Calculated properties

crystal	space group	system	theory	remark	result
GaN(0001), with OH on three in four of the top Ga atoms and H2O on the rest	-	surface N atom (bonded to 4 Ga; 2.5 Å below the surface's top heavy atom; one of 12 alike)	r²SCAN on r²SCAN+rVV10 geometries	the slab has an unscreened polarization field; the surface is metastable, as it has a lower form	ground-state QTAIM charge of N -1.61 e; Bader charge of N with the core hole (hole charge included) -1.34 e; peak-to-peak variation of the initial-state nitrogen 1s shift among like atoms 0.31 eV
(111) surface of TiN with a full NH overlayer where the next nitrogen layer would lie	-	N atom (in C6H18HfN3; bonded to 2 C and Hf; accepting an H bond from N; one of 3 alike) of the adsorbed product of the step N-H* + Hf(NMe2)4 → N-Hf(NMe2)3* + HNMe2, coverage 1.08 × 10¹⁴ cm⁻²	r²SCAN on r²SCAN+rVV10 geometries	an idealized termination; the product may have lower forms	ground-state QTAIM charge of N -1.29 e; peak-to-peak variation of the initial-state nitrogen 1s shift among like atoms 0.12 eV
OH-terminated amorphous SiO2 (4.1 OH nm⁻²)	-	N atom (in a molecule with no bond to the surface; bonded to 3 C; accepting an H bond from O) of intact adsorbed NEt3, coverage 0.69 × 10¹⁴ cm⁻²	r²SCAN on r²SCAN+rVV10 geometries	one small patch, and a learned potential made the glass; the surface is metastable, as it has a lower form; at best metastable, as a reacted form is lower	ground-state QTAIM charge of N -1.15 e; Bader charge of N with the core hole (hole charge included) -1.14 e; change in adsorbate Bader electron population from the ground state to the core-hole state (overestimates electron transfer) 0.11
β-silicon nitride	-	P_Si-O_i, q = -1	r2SCAN	-	N Bader charge averaged over 3 atoms located 1.7 Å from the center of the defect -2.23 e; Bader charge of one N atom 2.8 Å from the defect center -2.30 e; Si Bader charge averaged over 4 atoms located 2.8 Å from the center of the defect 3.08 e; Bader charge of one N atom 3.1 Å from the defect center -2.21 e; Si Bader charge averaged over 2 atoms located 3.1 Å from the center of the defect 3.08 e; Si Bader charge averaged over 2 atoms located 3.6 Å from the center of the defect 3.08 e
Si(100)-(2×1):F with F–Si–Si–F dimers	-	N atom (bonded to 2 C, and to Si of the surface) of intact adsorbed pyridine, coverage 0.85 × 10¹⁴ cm⁻²	r²SCAN on r²SCAN+rVV10 geometries	at best metastable, as a reacted form is lower; less sure, as electrons probably drifted into a level that the hole pulls down	Bader charge of N with the core hole (hole charge included) -1.33 e; change in adsorbate Bader electron population from the ground state to the core-hole state (overestimates electron transfer) 0.33
adsorbate-free Ru (0001) facet	-	N atom (in C8H24N4Ta; bonded to 2 C and Ta; N-C 1.44 Å, N-Ta 2.07 Å) of reacted Ta(NMe2)5 (split into C8H24N4Ta (on Ru) and C2H6N (on Ru)), coverage 0.99 × 10¹⁴ cm⁻²	r²SCAN on r²SCAN+rVV10 geometries	other products may be lower; the hole is probably overscreened in this small cell; a charge-transfer final state, so the main line may lie higher	Bader charge of N with the core hole (hole charge included) -1.19 e; change in adsorbate Bader electron population from the ground state to the core-hole state (overestimates electron transfer) 0.84
amorphous InGaZnO4 with 6.9 OH per nm²	-	N atom (in a molecule with no bond to the surface; bonded to H and 2 Si; accepting an H bond from O, donating an H bond to O) of intact adsorbed SiMe3(NHSiMe3), coverage 0.86 per nm²	r²SCAN on r²SCAN+rVV10 geometries	one small patch, and a learned potential made the glass; the surface is metastable, as it has a lower form	ground-state QTAIM charge of N -1.97 e; Bader charge of N with the core hole (hole charge included) -1.56 e; change in adsorbate Bader electron population from the ground state to the core-hole state (overestimates electron transfer) 0.14
hydroxylated monoclinic HfO2(-111), with 2.3 terminal OH and 2.3 bridging OH per nm²	-	N atom (bonded to C and N, and to Hf of the surface) of intact adsorbed 1,2,4-triazole, coverage 0.76 per nm²	r²SCAN on r²SCAN+rVV10 geometries	-	ground-state QTAIM charge of N -0.83 e; Bader charge of N with the core hole (hole charge included) -0.82 e; change in adsorbate Bader electron population from the ground state to the core-hole state (overestimates electron transfer) 0.15
hydroxylated monoclinic ZrO2 (-111) facet with 4.5 μ-OH groups per nm²	-	N atom (in C6H17N2OZr; bonded to 2 C and Zr, and to Zr of the surface) of the adsorbed product of the step O-Zr(NEtMe)3* + H2O → O-Zr(NEtMe)2(OH)* + HNEtMe (earlier: Zr(NEtMe)4 binds at O-H and loses NEtMe as HNEtMe), coverage 0.75 × 10¹⁴ cm⁻²	r²SCAN on r²SCAN+rVV10 geometries	the product may have lower forms	ground-state QTAIM charge of N -1.30 e; Bader charge of N with the core hole (hole charge included) -1.22 e; change in adsorbate Bader electron population from the ground state to the core-hole state (overestimates electron transfer) 0.22
clean MgO(100) slab	-	N atom (bonded to 2 C and Zr, and to Mg of the surface; one of 3 alike) of intact adsorbed ZrCp(NMe2)3, coverage 0.71 × 10¹⁴ cm⁻²	r²SCAN on r²SCAN+rVV10 geometries	a bond of the surface opens	ground-state QTAIM charge of N -1.32 e; Bader charge of N with the core hole (hole charge included) -1.23 e; change in adsorbate Bader electron population from the ground state to the core-hole state (overestimates electron transfer) 0.13; peak-to-peak variation of the initial-state nitrogen 1s shift among like atoms 0.24 eV
diamond-cubic Ge	Fd-3m	Al on Ge's site next to N on Ge's site, at the measured lattice, charge -2, atom: N with 1 Al at 1.87 Å and 2 Ge at 1.91 to 1.92 Å, part of the defect	r2SCAN	-	N Bader charge q (ground state) -1.67 e
Mo(110), with half a layer of O in threefold hollows (2×1)	-	N atom (bonded to 3 C, and to Mo of the surface) of intact adsorbed NMe3, coverage 0.89 per nm²	r²SCAN on r²SCAN+rVV10 geometries	-	ground-state QTAIM charge of N -1.10 e; Bader charge of N with the core hole (hole charge included) -1.12 e; change in adsorbate Bader electron population from the ground state to the core-hole state (overestimates electron transfer) 0.30
wurtzite aluminum nitride	P6_3mc, hexagonal	O_i, q = 0	r2SCAN	-	Bader charge of one N atom 1.5 Å from the defect center -1.41 e; Bader charge of one Al atom 1.7 Å from the defect center 2.42 e; Bader charge of one Al atom 1.8 Å from the defect center 2.43 e; Bader charge of one N atom 2.4 Å from the defect center -2.36 e; Al Bader charge averaged over 2 atoms located 2.7 Å from the center of the defect 2.40 e; N Bader charge averaged over 2 atoms located 2.7 Å from the center of the defect -2.38 e
OH-terminated amorphous Al2O3 (7.2 OH nm⁻²)	-	N atom (bonded to 2 C and Si, and to Al of the surface) of intact adsorbed SiH2(NMe2)2, coverage 0.90 × 10¹⁴ cm⁻²	r²SCAN on r²SCAN+rVV10 geometries	one small patch, and a learned potential made the glass; the surface is metastable, as it has a lower form	ground-state QTAIM charge of N -1.56 e; Bader charge of N with the core hole (hole charge included) -1.36 e; change in adsorbate Bader electron population from the ground state to the core-hole state (overestimates electron transfer) 0.12
adsorbate-free Cu (111) facet	-	N atom (bonded to 2 N, and to Cu of the surface) of intact adsorbed benzotriazole, coverage 1.14 × 10¹⁴ cm⁻²	r²SCAN on r²SCAN+rVV10 geometries	-	ground-state QTAIM charge of N -0.15 e; Bader charge of N with the core hole (hole charge included) -0.50 e; change in adsorbate Bader electron population from the ground state to the core-hole state (overestimates electron transfer) 1.09
clean, distorted cubic TaN(100) surface	-	N atom (bonded to 2 C and Si, and to Ta of the surface; one of 2 alike) of intact adsorbed SiMe2(NMe2)2, coverage 0.65 × 10¹⁴ cm⁻²	r²SCAN on r²SCAN+rVV10 geometries	the thin slab distorts; the surface is metastable, as it has a lower form; partly dissociated, with a bond stretched by over 18%; the hole is probably overscreened in this small cell	Bader charge of N with the core hole (hole charge included) -1.24 e; change in adsorbate Bader electron population from the ground state to the core-hole state (overestimates electron transfer) 0.43
adsorbate-free Rh (111) facet	-	N atom (in C8H24N4Ta; bonded to 2 C and Ta; N-C 1.44 Å, N-Ta 2.06 Å) of reacted Ta(NMe2)5 (split into C8H24N4Ta (on Rh) and C2H6N (on Rh)), coverage 1.01 × 10¹⁴ cm⁻²	r²SCAN on r²SCAN+rVV10 geometries	other products may be lower	ground-state QTAIM charge of N -1.25 e
TiN(001)–amorphous HfO2–TiN(001) junction	-	N atom (bonded to 1 Al at 2.06 Å and 4 Ti at 2.08 to 2.16 Å; bonded to the added Al; in the electrode's outer plane) at Al on Ti's site (0.3 Å outside the electrode's outer plane) in a stack	r2SCAN	one small model of the interface; the stack has a lower, rebuilt form	ground-state QTAIM charge of N -1.85 e
bare W(110)	-	N atom (in C6H17N3Si; bonded to 2 C and Si) of reacted SiH(NMe2)3 (split into C6H18N3Si (on W) and H (on W)), coverage 0.88 per nm²	r²SCAN on r²SCAN+rVV10 geometries	other products may be lower; the hole is probably overscreened in this small cell	Bader charge of N with the core hole (hole charge included) -1.32 e; change in adsorbate Bader electron population from the ground state to the core-hole state (overestimates electron transfer) 0.62
hexagonal boron nitride	-	H_i, at the measured lattice, charge +1, atom: N with 1 H at 1.04 Å and 3 B at 1.53 Å, 1.0 Å from the defect	r2SCAN	-	N Bader charge q (ground state) -2.00 e; Bader charge difference Δq of N (defective minus pristine crystal) 0.22 e